crystal; space group; method; formation enthalpy [eV/atom]
RhCd7Ag16Ge8Te8Se24; P1; r2SCAN+rVV10; -0.26